Computed values

Formula, Symmetry, Theory, Result
PdBi2, Fm-3m, r2SCAN+rVV10, average QTAIM charge of Pd -0.52 e; average QTAIM charge of Bi 0.26 e
Dy4Ni2InGe4, C2/m, DFT-r2SCAN, average QTAIM charge of Dy 1.49 e; average QTAIM charge of Ni -0.57 e; average QTAIM charge of In -0.52 e; average QTAIM charge of Ge -1.08 e
FeCo2InC, P4/mmm, DFT-r2SCAN, average QTAIM charge of Fe 0.50 e; average QTAIM charge of Co 0.20 e; average QTAIM charge of In 0.40 e; average QTAIM charge of C -1.29 e
SrMgZn2, P6_3/mmc, DFT-r2SCAN, average QTAIM charge of Sr 1.35 e; average QTAIM charge of Mg 1.34 e; average QTAIM charge of Zn -1.35 e
ZnMnWO6, P4_2nm, r2SCAN+U, average QTAIM charge of Zn 1.45 e; average QTAIM charge of Mn 2.07 e; average QTAIM charge of W 3.22 e; average QTAIM charge of O -1.12 e
Y3AsP2, I4/mmm, DFT-r2SCAN, average QTAIM charge of Y 1.85 e; average QTAIM charge of As -1.80 e; average QTAIM charge of P -1.88 e
LaMg2Cu, Cmcm, DFT-r2SCAN, average QTAIM charge of La 1.02 e; average QTAIM charge of Mg 0.90 e; average QTAIM charge of Cu -2.76 e
Sc2MnRu5B2, P4/mbm, DFT-r2SCAN, average QTAIM charge of Sc 1.59 e; average QTAIM charge of Mn 0.54 e; average QTAIM charge of Ru -0.60 e; average QTAIM charge of B -0.35 e
MnCo3, I4/mmm, DFT-r2SCAN, average QTAIM charge of Mn 0.46 e; average QTAIM charge of Co -0.15 e
LaTa2Fe9, R-3m, DFT-r2SCAN, average QTAIM charge of La 1.26 e; average QTAIM charge of Ta 0.86 e; average QTAIM charge of Fe -0.33 e
NiPdV2O8, P-3m1, r2SCAN+U, average QTAIM charge of Ni 1.40 e; average QTAIM charge of Pd 1.64 e; average QTAIM charge of V 2.26 e; average QTAIM charge of O -0.95 e
HgCdTeSe, R3m, r2SCAN+rVV10, average QTAIM charge of Hg 0.22 e; average QTAIM charge of Cd 0.77 e; average QTAIM charge of Te -0.27 e; average QTAIM charge of Se -0.72 e
MgCu6Zn5, Cmmm, DFT-r2SCAN, average QTAIM charge of Mg 1.59 e; average QTAIM charge of Cu -0.34 e; average QTAIM charge of Zn 0.10 e
CaRhBi, Pnma, DFT-r2SCAN, average QTAIM charge of Ca 1.38 e; average QTAIM charge of Rh -1.02 e; average QTAIM charge of Bi -0.36 e
Rh2AsTe, P4mm, r2SCAN+rVV10, average QTAIM charge of Rh -0.20 e; average QTAIM charge of As 0.12 e; average QTAIM charge of Te 0.28 e
ScIrZn2, Pmmn, DFT-r2SCAN, average QTAIM charge of Sc 1.58 e; average QTAIM charge of Ir -1.57 e; average QTAIM charge of Zn 0.00 e
Rh12Ir3Cu, P4/mmm, DFT-r2SCAN, average QTAIM charge of Rh 0.02 e; average QTAIM charge of Ir -0.16 e; average QTAIM charge of Cu 0.23 e
Na3Al2(PO4)2F3, Cmc21, DFT-r2SCAN, average QTAIM charge of Na 0.90 e; average QTAIM charge of Al 2.63 e; average QTAIM charge of P 3.91 e; average QTAIM charge of O -1.63 e; average QTAIM charge of F -0.90 e
Ba4P2Se, I4_1/amd, r2SCAN+rVV10, average QTAIM charge of Ba 1.31 e; average QTAIM charge of P -1.86 e; average QTAIM charge of Se -1.49 e
BaAsS2, C2, r2SCAN+rVV10, average QTAIM charge of Ba 1.52 e; average QTAIM charge of As 0.43 e; average QTAIM charge of S -0.97 e
Zn4P6ON12, I-43m, DFT-r2SCAN, average QTAIM charge of Zn 1.28 e; average QTAIM charge of P 3.65 e; average QTAIM charge of O -1.27 e; average QTAIM charge of N -2.14 e
SrLa4Cr5O15, C2/m, r2SCAN+U, average QTAIM charge of Sr 1.63 e; average QTAIM charge of La 2.16 e; average QTAIM charge of Cr 1.91 e; average QTAIM charge of O -1.32 e
C4H8N2O, P2_1/c, r2SCAN+rVV10, average QTAIM charge of C 0.76 e; average QTAIM charge of H 0.10 e; average QTAIM charge of O -1.30 e; average QTAIM charge of N -1.28 e
Ca3IrC4, C2/m, DFT-r2SCAN, average QTAIM charge of Ca 1.45 e; average QTAIM charge of Ir -0.77 e; average QTAIM charge of C -0.90 e